When HgInAlTe4 in I-4 is calculated with PBE+D3(BJ), the mean electron effective mass is 0.10 electron masses.